- rhombohedral ZrHf₄C₄O in R3m, uniaxial strain ∥ [11̄00]: +1.6%: DFT-PBE calculated electronic band gap 0.00 eV
- TiTaCAl in R3m, -3% uniaxial strain along [11-20]: DFT-PBE calculated electronic band gap 0.00 eV
- InPO4 in P3121: WC calculated electronic band gap 3.12 eV [experiment: InPO4 (orthorhombic, Cmcm): band gap 4.5 eV]
- NiClI, 2D form, +2.4% in-plane biaxial strain: DFT-HSE06 (remark: doubtful) calculated electronic band gap 2.30 eV
- ZnSnO2 in P4/nmm: PBE0 (remark: doubtful: the step to a band edge, which was taken from another method's bands, may not hold here) calculated electronic band gap 1.82 eV
- trigonal ZnHgCd₂S₄ in P3m1, P3m1 configuration, 30% heteroatomic pairs: HSE06@PBE calculated electronic band gap 1.55 eV
- Sr2AlTaO6 in P4/mmm, on the lattice of Sr2ScTaO6: DFT-r2SCAN calculated electronic band gap 1.64 eV
- rhombohedral Ge₅HfN₈ in R3̄m: DFT-HSE06 calculated electronic band gap 2.23 eV
- InSb in P4/nmm: rev-vdW-DF2 calculated electronic band gap 0.00 eV [experiment: InSb (sphalerite, F-43m): band gap 0.18 eV (at Γ)]
- CrI₃, 2D form, +0.75% in-plane biaxial strain: DFT-PBEsol calculated electronic band gap 1.25 eV
- rock-salt BaSe in Fm3̄m: HSE06@PBE calculated electronic band gap 2.71 eV [experiment: band gap 3.7 eV]
- hexagonal CdPbSe₂ in P6̄m2: DFT-HSE06 calculated electronic band gap 0.00 eV